Calculations on bis(ethylcyclopentadienyl)ruthenium adsorbed on a full inhibitor layer of (dimethylamino)trimethylsilane (bound by SiMe3(NMe2) + H* → SiC3H9* + C2H7N; 2.8 per nm²) on amorphous SiO2 with 4.1 OH per nm² (1.45 nm² cell) with optB88-vdW//r²SCAN+rVV10 (remark: not checked against measurements; one patch of a glass that a learned potential made; the slab has a lower form) yield a molecular adsorption energy (negative if bound) of -0.87 eV. Calculations on Mo(CO)6 adsorbed on a full inhibitor layer of ethanol (bound by EtOH → C2H5O* + ½ H2; 6.7 per nm²) on clean (110) facet of W (in-plane cell area 1.48 nm²) with optB88-vdW//r²SCAN+rVV10 (remark: not checked against measurements; it binds more strongly between the inhibitors) yield a molecular adsorption energy (negative if bound) of -0.54 eV.